Simulation summary

Task: estimate the harmonic transition-state theory on RPBE//rev-vdW-DF2 result for cyclo[C(CH₂CH₃)CH₂CH₂CH₂CH₂]* + * → cyclo[C(CH₂CH₃)CH₂CH₂CH₂CH]* + H* over Ru(0001) (remark: the saddle is mainly another motion than the bond's breaking).
Answer: decadic logarithm of the forward rate coefficient in s⁻¹ at 200 °C 11.7, decadic logarithm of the forward rate coefficient in s⁻¹ at 300 °C 12.0, decadic logarithm of the forward rate coefficient in s⁻¹ at 400 °C 12.1 and base-10 logarithm of the per-site reverse rate constant in s⁻¹ at 300 °C and unit coverages 4.9

Task: estimate the harmonic transition-state theory on r2SCAN+rVV10//rev-vdW-DF2 result for the dissociation of adsorbed Al(CH₃)F₂ into adsorbed Al(CH₃)F and F on Mo(321) (remark: the same calculation in rev-vdW-DF2 missed its lab check on barriers).
Answer: decadic logarithm of the forward rate coefficient in s⁻¹ at 200 °C 9.7, decadic logarithm of the forward rate coefficient in s⁻¹ at 300 °C 10.3, decadic logarithm of the forward rate coefficient in s⁻¹ at 400 °C 10.7, base-10 logarithm of the per-site reverse rate constant in s⁻¹ at 300 °C and unit coverages 7.4 and log₁₀ of the surface reaction probability per collision from the gas phase at 300 °C 0.0